DFT results

| Crystal | System | Method | Remark | ε_vert(-1 → -2) − E_VBM(monolayer MoS₂) [eV] | E(q = -2, geometry of q = -1) − E(q = -2, relaxed geometry) [eV] | Configuration coordinate displacement ΔQ for the -1/-2 transition [amu^½ Å] |
|---|---|---|---|---|---|---|
| near-interface oxygen interstitial in a-Al₂O₃/ML-MoS₂ | d = 2.1 Å from interface 1 (a-Al₂O₃ side), Al_1O_1 neighbour shell at q = +2, Al_2H_1 at q = -2 | HSE06+D3(BJ) | one site in one model; a metastable level; the defect moves or rebonds away from this site; this method missed its lab check | 1.91 | 1.35 | 3.0 |